First-principles data

crystal & symmetry & case & method & remark & result & measured \\
\hline
GeSiC(100) & #109 & slab thickness = 10.0 Å & vdW-DF2 & - & computed Eg 0.0 eV & - \\
Hf4ZrSTe9 & #8 & two-dimensional crystal, 2-layer-thick film & r2SCAN+D3(BJ) & - & cleavage energy 0.4 J m⁻² & - \\
rock-salt gallium mononitride & - & Sc substitutional on Ga, 1 of 16 replaced & r2SCAN meta-GGA & - & computed largest gap near EF 1.037 eV; computed E_LUMO − E_HOMO 1.037 eV & undoped GaN (hexagonal): band gap 3.51 eV (direct, extrapolated to 0 K) \\
KHfO3 & C2/m & neutral K vacancy, 40-atom cell, from the pure elements & rev-vdW-DF2 & doubtful: it includes the strain energy of another functional's geometry & defect formation enthalpy ΔHf 3.4 eV & - \\
Cr & Pm-3n & - & AM05 & - & density of electronic states g(E) within roughly 0.4 eV on either side of the Fermi level 0.836 states/eV per atom & - \\
ScZr4N5(110) & #87 & slab thickness = 5.1 Å & r2SCAN meta-GGA & doubtful & workfunction 2.3 eV & - \\
Ca2Pt3CuAl4 & #21 & - & HISS & - & density of electronic states g(E) within roughly 0.4 eV on either side of the Fermi level 0.349 states/eV per atom & - \\
Ti5VRh6(001) & #71 & slab thickness = 6.0 Å & DFT (PBEsol) & - & density of electronic states g(E) within roughly 0.2 eV on either side of the Fermi level 0.968 states/eV per atom & - \\